Task: estimate the r2SCAN with HSE06 band edges result for vanadium replacing Ti in anatase titanium dioxide (remark: such peaks were too low in GaN; this method missed its lab check on levels).
Answer: free-to-bound emission peak (radiative hole capture, initial q = 0) 1.75 eV

Q: What does r2SCAN+rVV10 give for the reaction O-H* + Ru(tmm)(CO)3 → O-Ru(CO)3(tmm·H)* (Ru(tmm)(CO)3 = tricarbonyl(trimethylenemethane)ruthenium) at a full inhibitor layer of trimethoxy(propyl)silane (bound by Si(nPr)(OMe)3 + H* → SiC5H13O2* + CH4O; 2.0 per nm²), less one molecule per cell, on amorphous WO3 with 4.1 OH/nm² (model of the native oxide on W) (in-plane cell area 1.46 nm²) (remark: not checked against measurements; an unconfirmed saddle; one patch of a glass that a learned potential made)?
A: The energy of the transition state with respect to the separated reactants is 0.12 eV, the Ea from the adsorbed state is 0.94 eV and the inhibitor-induced shift in transition-state energy (inhibited minus uninhibited surface, each at its best site) is -0.10 eV.

Task: estimate the B3LYP-D4/C-PCM result for the first transition state in the aqueous cleavage of the Al-F bond of AlF2(H2O)3-F by F⁻ (3 further explicit waters, etchant at 1 mol/L, a path on which the metal first binds the new group; at this point: Al-F forms).
Answer: aluminum–fluorine separation along the bond to the leaving group 1.734 Å, imaginary-mode frequency νi (magnitude) 98 cm-1, r(Al–F, forming) 2.762 Å and ∠(forming bond, bond to LG) 178 degrees

Task: estimate the PBEsol on r2SCAN geometries result for the model's 21 Ti atoms bonded to five N and one O in the electrode in a stack of amorphous ZrO2 between TiN(001) electrodes with 5.2 more O per nm² (remark: atoms' shifts narrowly missed their lab check; one small model of the interface).
Answer: average initial-state shift of the titanium 2p binding energy with respect to its mean value inside the electrode 0.55 eV, minimum initial-state contribution to the Ti 2p binding-energy shift, measured from the mean line inside the electrode 0.24 eV and upper end of the range of initial-state Ti 2p XPS shifts relative to the mean line within the electrode 0.82 eV

Task: estimate the harmonic transition-state theory on r2SCAN+rVV10//rev-vdW-DF2 result for Ru(PF3)* → Ru* + PF3* on the Ru(0001) surface (remark: the same calculation in rev-vdW-DF2 missed its lab check on barriers).
Answer: log10 kb (s⁻¹ per site, unit coverages) at 300 °C 8.2

Task: estimate the transition-state theory on optB88-vdW//r2SCAN+rVV10 result for tetrakis(dimethylamido)hafnium adsorbed on a full inhibitor layer of acetylacetone (enol) (bound by Hacac + OH* → C5H7O2* + H2O; 3.1 per nm²) on non-crystalline Ta2O5 with 4.7 surface OH groups per square nanometer (in-plane cell area 1.27 nm²) (remark: not checked against measurements; one patch of a glass that a learned potential made; the slab has a lower form; with estimated vibrations).
Answer: Ea(molecular desorption, 250 °C) in the Arrhenius rate law 1.01 eV, lg(k_des/s⁻¹), molecular desorption, T = 150 °C 7.0, lg(k_des/s⁻¹), molecular desorption, T = 250 °C 9.3 and lg(k_des/s⁻¹), molecular desorption, T = 350 °C 10.9

Q: What does DD-RSH-CAM give for Ga replacing W (Ga(W)) in tungstenite (tungsten disulfide) [P63/mmc] (remark: a lower state may be missing; this method missed its lab check on levels)?
A: The zero-phonon line (ZPL) for electron capture at q = 0 is 1.15 eV, the Franck-Condon shift dFC for capture of an electron by a center of charge 0 is 0.07 eV, the peak emission energy Eem for electron capture at charge 0 (if radiative) is 1.08 eV and the full width at half maximum of the emission band at 300 K for electron capture at charge 0 is 0.14 eV.

Task: estimate the PBEsol (partly with r2SCAN force constants) + T-matrix and Boltzmann transport result for Al replacing Ge (Al(Ge)) in zinc-blende GeSi [F-43m] (ordered structure, -1 charge state, defect concentration 1×10²⁰ cm⁻³, electron-phonon scattering neglected) (remark: the same calculation in r2SCAN missed its lab check on dopants that give free carriers; the real, disordered material conducts heat much less well).
Answer: mean defect-induced phonon scattering rate at 0.5 THz 0.0088 ns⁻¹, mean defect-induced phonon scattering rate at 1 THz 0.14 ns⁻¹, mean defect-induced phonon scattering rate at 1.5 THz 0.75 ns⁻¹, mean defect-induced phonon scattering rate at 2 THz 3.7 ns⁻¹, mean defect-induced phonon scattering rate at 3 THz 27 ns⁻¹ and mean defect-induced phonon scattering rate at 4 THz 29 ns⁻¹

Task: estimate the ωB97M-V//ωB97X-D3(BJ) result for the gas-phase reaction Ru(tmm)(CO)2 + SiH3NHSiH3 → RuH(N(SiH3)2)(tmm)(CO)2 (second reactant: a molecular model of an imide bridge; surface modeled: silicon nitride; tmm: trimethylenemethane).
Answer: Eckart κ(T) at T = 100 °C for the highest TS of the reaction on the singlet surface 1, Eckart κ(T) at T = 200 °C for the highest TS of the reaction on the singlet surface 1, Eckart κ(T) at T = 300 °C for the highest TS of the reaction on the singlet surface 1 and Eckart κ(T) at T = 400 °C for the highest TS of the reaction on the singlet surface 1

Task: estimate the scalar-relativistic r2SCAN result for an isolated P⁰–Lu⁰ atom pair (lowest state found, a positive value means Lu is the positive end of the dipole).
Answer: electric dipole moment at an internuclear distance of 1.2 Å 1.89 D, electric dipole moment at an internuclear distance of 1.3 Å 0.47 D, electric dipole moment at an internuclear distance of 1.4 Å -0.17 D, electric dipole moment at an internuclear distance of 1.5 Å 0.42 D, electric dipole moment at an internuclear distance of 1.6 Å 1.43 D and electric dipole moment at an internuclear distance of 1.8 Å 3.53 D

Q: What does ωB97M-V/SMD//B3LYP-D4 give for the aqueous cleavage of the Ga-N bond of Ga(OH)2(H2O)-NHGa(OH)2(H2O) (a cluster model of GaN) by HF2⁻ with NH4⁺ (3 further explicit waters, etchant at 1 mol/L, its parts already together, a path on which the metal first binds the new group) (remark: this method missed its lab check; the metal has fewer neighbors than in many solids, so may react far more easily than its film; the metal may hold too few waters; ωB97M-V's barriers on metals are below measured ones; forms with a further bridge, which can be much lower, were left out)?
A: The ΔG‡(25 °C, largest rise from reactants or any earlier minimum, incl. off-path) is 68.8 kJ mol⁻¹ and the lg(k/s⁻¹) per bond from Eyring theory at 25 °C and c(preassociated etchant) = 1 mol/L is 0.7.

Task: estimate the dielectric-dependent range-separated hybrid r2SCAN result for Ta on Mo's site in free-standing monolayer 2H-MoSe2 (remark: depends on the cell's size; a charge is only barely stable; such values missed their lab check).
Answer: trap level Et − Ev (1+/0) 0.07 eV, donor ionization energy (1+/0) 2.37 eV and (+1/0) charge transition level relative to the vacuum level -5.92 eV